Calculated properties

| Formula | System | Method | Remark | ¹¹⁵In Fermi contact hyperfine coupling [MHz] | ¹¹⁵In hyperfine coupling tensor principal component (smallest in magnitude) [MHz] | Intermediate-magnitude principal value of the ¹¹⁵In hyperfine tensor [MHz] | ¹¹⁵In hyperfine interaction along the principal axis of strongest coupling [MHz] |
|---|---|---|---|---|---|---|---|
| InGaZnO4 quenched into the amorphous state at 3 K ps⁻¹ | In atom (neighbours O at 2.12, 2.13, 2.18, 2.55 and 2.57 Å; H at 1.77 Å; nearest metal Ga at 3.31 Å; 1.77 Å from the defect) at an O vacancy holding one H (charge 0; as H on metal; the missing O was bonded to 1 In, 1 Ga and 2 Zn; nearest metals Ga at 1.8 Å, Zn at 2.1 Å, In at 2.4 Å, Zn at 2.5 Å and Ga at 3.5 Å) | LAK on r2SCAN geometries | not checked against measurements; a learned potential made the glass; it may ionize in a larger cell; the isotropic part lacks core polarization; this form is never the stable one in HSE06 | 184 | 172 | 175 | 204 |